Simulation summary

r²SCAN+rVV10 gives trigonal ZnS2O6F2 (space group P-3, #147) (calculated at 300 K) a phonon thermal conductivity (κph) of 1.9 W/m·K, a lattice thermal conductivity κl in the absence of isotopic disorder of 2.0 W/m·K, a lattice thermal conductivity at a crystallite size of 100 nm of 1.7 W/m·K, a lattice thermal diffusivity αL of 0.91 mm²/s and a heat-capacity-weighted mean anharmonic linewidth relative to frequency (%) of 3.1.
r²SCAN predicts that the 193Ir Mössbauer parameters of rhombohedral IrCu2K2O6 (space group R-3m, #166) has a ΔEQ(Ir) of -2.93 mm/s, a principal component of the electric field gradient at the iridium site of -19.0 ×10²¹ V/m² and an iridium electric field gradient (EFG) asymmetry parameter of 0.00.
r²SCAN+rVV10 predicts that a film of aluminum(001) on magnesium fluoride (100) has an interlayer distance at the interface of 2.80 angstrom.
r²SCAN+SOC gives Ni4CuZn (space group Cmmm) a magnetic anisotropy constant K of 0.46 MJ/m³ and a magnetocrystalline anisotropy energy of 0.047 meV per magnetic atom.
r²SCAN predicts that tetragonal PtRhZr6 (space group I4/mmm, #139) has a number of interstitial electrons per formula unit of 0.23.
r²SCAN gives monoclinic Pt2Rh3Fe4 (space group C2/m, #12) a principal component of the electric field gradient at the platinum site of 9.37 ×10²¹ V/m² and a platinum electric field gradient (EFG) asymmetry parameter of 0.24.
r²SCAN predicts that CrRh4Ir (space group Cmmm) has a principal component of the electric field gradient at the iridium site of -6.31 ×10²¹ V/m² and an iridium electric field gradient (EFG) asymmetry parameter of 0.34.
r²SCAN+SOC predicts that YFe2P2 (space group I4/mmm) has a magnetic anisotropy constant K of 0.22 MJ/m³ and a magnetocrystalline anisotropy energy of 0.048 meV per magnetic atom.